Simulation summary

crystal  case  method  remark  standard Gibbs energy change at 25 °C [kJ/mol]
the aqueous conversion of [Cu(C2H3N3)(H2O)2]⁺ (T-shaped, singlet, ligand bound by 1 ring N, protonated at ring N) to [Cu(C2H3N3)(H2O)]⁺ (linear, singlet, ligand bound by 1 ring N, protonated at ring N)  balanced by liquid water; ligand, in any protonation state: 1,2,3-triazole  r²SCAN-D4/SMD//B3LYP-D4 with no outer waters  not checked against measurements  3.0
aqueous conversion of [Cu(C5H7O2)(H2O)4]⁺ (octahedral, doublet, ligand bound by 2 carbonyl O) to [Cu(C5H7O2)(H2O)3]⁺ (square pyramidal, doublet, ligand bound by 2 carbonyl O)  balanced by liquid water; ligand, in any protonation state: acetylacetonate  r²SCAN-D4/SMD//B3LYP-D4 with no outer waters  not checked against measurements  -3.8